Simulation summary

Within r²SCAN, triclinic Li8NbO6 in P-1 is found to have a zz component of the Nb electric-field-gradient tensor in its principal axis system of 5.27 ×10²¹ V/m², an asymmetry parameter of the electric field gradient at Nb of 0.78, an abs(C_Q) for Nb of 40.8 MHz and a highest nuclear quadrupole resonance frequency of niobium of 6.45 MHz. tetragonal InSe2Sn in I4mm was studied in r2SCAN+rVV10, where its zz component of the In electric-field-gradient tensor in its principal axis system equals -7.28 ×10²¹ V/m², its asymmetry parameter of the electric field gradient at In equals 0.00, its abs(C_Q) for In equals 136 MHz, its highest nuclear quadrupole resonance frequency of indium equals 22.6 MHz, its zz component of the Sn electric-field-gradient tensor in its principal axis system equals -14.1 ×10²¹ V/m² and its asymmetry parameter of the electric field gradient at Sn equals 0.00. hexagonal NbPd3 in P63/mmc was studied in r²SCAN, where its zz component of the Nb electric-field-gradient tensor in its principal axis system equals -7.72 ×10²¹ V/m², its asymmetry parameter of the electric field gradient at Nb equals 0.00, its abs(C_Q) for Nb equals 59.7 MHz, its highest nuclear quadrupole resonance frequency of niobium equals 9.95 MHz, its zz component of the Pd electric-field-gradient tensor in its principal axis system equals 7.30 ×10²¹ V/m² and its asymmetry parameter of the electric field gradient at Pd equals 0.00. Within r2SCAN+rVV10, monoclinic AgCl5KY in C2/c is found to have a zz component of the Y electric-field-gradient tensor in its principal axis system of -4.03 ×10²¹ V/m² and an asymmetry parameter of the electric field gradient at Y of 0.96. Sr2Zn3In5 in P-4m2 was studied in r²SCAN, where its zz component of the Sr electric-field-gradient tensor in its principal axis system equals 2.53 ×10²¹ V/m², its asymmetry parameter of the electric field gradient at Sr equals 0.32, its abs(C_Q) for Sr equals 18.6 MHz and its highest nuclear quadrupole resonance frequency of strontium equals 3.08 MHz. monoclinic Ca2FeNbO6 in P21/c was studied in r2SCAN+U, where its zz component of the Ca electric-field-gradient tensor in its principal axis system equals -2.17 ×10²¹ V/m², its asymmetry parameter of the electric field gradient at Ca equals 0.15, its abs(C_Q) for Ca equals 2.14 MHz, its highest nuclear quadrupole resonance frequency of calcium equals 0.457 MHz, its zz component of the Fe electric-field-gradient tensor in its principal axis system equals -0.77 ×10²¹ V/m² and its asymmetry parameter of the electric field gradient at Fe equals 0.40. Within r²SCAN, ErFe2Ge2 in I4/mmm is found to have a zz component of the Fe electric-field-gradient tensor in its principal axis system of -0.07 ×10²¹ V/m², an asymmetry parameter of the electric field gradient at Fe of 0.00, a zz component of the Ge electric-field-gradient tensor in its principal axis system of 6.14 ×10²¹ V/m², an asymmetry parameter of the electric field gradient at Ge of 0.00, an abs(C_Q) for Ge of 29.1 MHz and a highest nuclear quadrupole resonance frequency of germanium of 4.85 MHz. PtSnS4 in P2/m was studied in r2SCAN+rVV10, where its zz component of the Sn electric-field-gradient tensor in its principal axis system equals -5.38 ×10²¹ V/m² and its asymmetry parameter of the electric field gradient at Sn equals 0.84. Ti2RhPt in C2/m was studied in r²SCAN, where its zz component of the Ti electric-field-gradient tensor in its principal axis system equals 0.40 ×10²¹ V/m², its asymmetry parameter of the electric field gradient at Ti equals 0.84, its abs(C_Q) for Ti equals 2.42 MHz, its highest nuclear quadrupole resonance frequency of titanium equals 0.479 MHz, its zz component of the Rh electric-field-gradient tensor in its principal axis system equals 3.38 ×10²¹ V/m² and its asymmetry parameter of the electric field gradient at Rh equals 0.12. Within r²SCAN, Hf2TaC2 in C2/c is found to have a zz component of the Ta electric-field-gradient tensor in its principal axis system of -22.8 ×10²¹ V/m², an asymmetry parameter of the electric field gradient at Ta of 0.60, an abs(C_Q) for Ta of 1750 MHz, a highest nuclear quadrupole resonance frequency of tantalum of 361 MHz, a zz component of the C electric-field-gradient tensor in its principal axis system of 0.42 ×10²¹ V/m² and an asymmetry parameter of the electric field gradient at C of 0.53. Within r²SCAN, Mg3RhCu2In3 in P-62m is found to have a zz component of the Mg electric-field-gradient tensor in its principal axis system of -1.12 ×10²¹ V/m², an asymmetry parameter of the electric field gradient at Mg of 0.90, an abs(C_Q) for Mg of 5.38 MHz, a highest nuclear quadrupole resonance frequency of magnesium of 1.45 MHz, a zz component of the Cu electric-field-gradient tensor in its principal axis system of 0.65 ×10²¹ V/m² and an asymmetry parameter of the electric field gradient at Cu of 0.00. monoclinic C15H10CdO6 in P2/c was studied in r2SCAN+rVV10, where its zz component of the Cd electric-field-gradient tensor in its principal axis system equals -7.87 ×10²¹ V/m² and its asymmetry parameter of the electric field gradient at Cd equals 0.48. Fe3Co in P2/m was studied in r²SCAN, where its zz component of the Co electric-field-gradient tensor in its principal axis system equals 2.20 ×10²¹ V/m², its asymmetry parameter of the electric field gradient at Co equals 0.10, its abs(C_Q) for Co equals 22.4 MHz and its highest nuclear quadrupole resonance frequency of cobalt equals 4.79 MHz. orthorhombic As2MnRh in Pmc21 was studied in r²SCAN, where its zz component of the Mn electric-field-gradient tensor in its principal axis system equals -2.22 ×10²¹ V/m², its asymmetry parameter of the electric field gradient at Mn equals 0.26, its abs(C_Q) for Mn equals 17.7 MHz, its highest nuclear quadrupole resonance frequency of manganese equals 5.24 MHz, its zz component of the Rh electric-field-gradient tensor in its principal axis system equals -1.60 ×10²¹ V/m² and its asymmetry parameter of the electric field gradient at Rh equals 0.99. Within r2SCAN+U, rhombohedral AcFeO6Pb2 in R3 is found to have a zz component of the Fe electric-field-gradient tensor in its principal axis system of 0.61 ×10²¹ V/m², an asymmetry parameter of the electric field gradient at Fe of 0.02, a zz component of the Ac electric-field-gradient tensor in its principal axis system of 9.00 ×10²¹ V/m² and an asymmetry parameter of the electric field gradient at Ac of 0.00. Within r2SCAN+U, YNi2PaO6 in P21/c is found to have a zz component of the Y electric-field-gradient tensor in its principal axis system of 9.90 ×10²¹ V/m², an asymmetry parameter of the electric field gradient at Y of 0.53, a zz component of the Ni electric-field-gradient tensor in its principal axis system of 3.78 ×10²¹ V/m², an asymmetry parameter of the electric field gradient at Ni of 0.12, an abs(C_Q) for Ni of 14.8 MHz and a highest nuclear quadrupole resonance frequency of nickel of 7.41 MHz.